[GGA-PBEsol] PbGe3O8 (C2/m), -0.8% uniaxial strain along [010]: average electron effective mass = 0.17 m₀